epsilon-InSe in P-6m2; HSE06 with spin–orbit coupling; undoped conductivity over relaxation time (600 K): 5.4e-05 ×10¹⁸ per Ω m s; undoped conductivity over relaxation time (900 K): 0.0037 ×10¹⁸ per Ω m s
W3MoTe2Se6 in P-6m2; r²SCAN with spin–orbit coupling (remark: The undoped crystal's own electrons and holes change the coefficient by 10 μV/K or more up to 10¹⁸ per cm³ at 600 K and up to 10¹⁹ at 900 K, and the second set's often at heavier doping and lower temperature too. Those values, of which some even have their sign reversed, hang on the gap, and on giving electrons and holes the same relaxation time. r2SCAN usually makes a gap too narrow. HSE06 gives these bands a gap of 1.08 eV); undoped conductivity over relaxation time (600 K): 0.0061 ×10¹⁸ per Ω m s; undoped conductivity over relaxation time (900 K): 0.14 ×10¹⁸ per Ω m s
Pt4SrAs6 in No. 15; r²SCAN with spin–orbit coupling (remark: The undoped crystal's own electrons and holes change the coefficient by 10 μV/K or more up to 10¹⁹ per cm³ at 600 K and up to 10²⁰ at 900 K, and the second set's often at heavier doping and lower temperature too. Those values, of which some even have their sign reversed, hang on the gap, and on giving electrons and holes the same relaxation time. r2SCAN usually makes a gap too narrow. HSE06 gives these bands a gap of 0.49 eV); undoped conductivity over relaxation time (third, 300 K): 0.0034 ×10¹⁸ per Ω m s; undoped conductivity over relaxation time (third, 600 K): 0.25 ×10¹⁸ per Ω m s; undoped conductivity over relaxation time (third, 900 K): 1.3 ×10¹⁸ per Ω m s
BiCa4NTe in No. 63; HSE06 with spin–orbit coupling; undoped conductivity over relaxation time (600 K): 0.00051 ×10¹⁸ per Ω m s; undoped conductivity over relaxation time (900 K): 0.016 ×10¹⁸ per Ω m s